Calculated properties

1. Cd1 In5 O8 (F4̄3m, no. 216), (111) facet: r2SCAN (remark: on the first side of (111), next to In and O) DFT-r2SCAN reaction barrier for H₂ dissociation from the adsorbed molecular precursor 0.52 eV, ΔE‡_diss from H₂(g) (r²SCAN) 0.4 eV, r2SCAN energy of H₂ fragments coadsorbed on neighboring sites -1.32 eV, r²SCAN transition state energy for dissociative chemisorption of H₂ 0.40 eV
2. N2 Zr5 (C2/c, no. 15), (201̄) facet: RPBE (remark: on the Zr side of (20−1), with the saddle 0.43 eV below the gas) dissociative adsorption barrier of gas-phase H₂O (RPBE) 0.00 eV
3. As4 Ga2 Si1 Zn1 (I4̄2m, no. 121): r²SCAN+rVV10 formation enthalpy -0.35 eV per atom
4. CdZn3O4 (Pmn21), ion: Cu, by: interstitial, directions: 1: a search for hops corrected in HSE06 (with a learned potential, which alone relaxed some or all structures) HSE06 diffusion barrier for interstitial copper along the most favourable path 0.538 eV
5. Mg2 Te3 Zn1 (Cc, no. 9), Cᵢ: r²SCAN+rVV10 interstitial carbon binding energy -5.07 eV, effective volume of one added carbon atom 7.5 Å^3, change in total magnetic moment of the cell on adding one C atom 0.00 Bohr magnetons
6. Hf2 N1 (P4₂/mnm, no. 136), (110) facet: r2SCAN (remark: on (110), with the saddle 0.33 eV below the gas) ΔE‡_diss from H₂(g) (r²SCAN) 0 eV
7. Zr3WN6 (Ia-3): G0W0 from r²SCAN (with r²SCAN's spin-orbit coupling added) computed smallest direct gap from G0W0 with spin-orbit coupling 1.67 eV, computed G₀W₀+SOC gap difference E_g(direct) − E_g(fundamental) 0.00 eV
8. Ba1 Bi1 Ca1 (I4/mmm, no. 139), pair: Ba Ca: PET-MAD, in a cluster expansion on structures that the potential relaxed and DFT didn't disordering temperature T_dis (MLIP-CE) 3140 K, antisite concentration at 1000 K from a cluster expansion fitted to a machine-learned potential 0.6 %, ordering energy from an MLIP-based cluster expansion 119 meV per atom
9. CeMoF6 (P312): r²SCAN+U density 4.38 g cm⁻³, formation energy with respect to competing phases 79 meV per atom
10. As3 Cu1 Ge2 (Cc, no. 9): r2SCAN (remark: 28% if the elements aren't told apart) relative area of the most exposed facet family in the Wulff construction 15 %
11. KInCr2O8 (R-3): r²SCAN+rVV10, averaged at 300 K avg. m_h* 6.79 mₑ
12. Ga15Mo8BO48 (Fmm2), (100) surface: r2SCAN E_surf 1.17 J m⁻²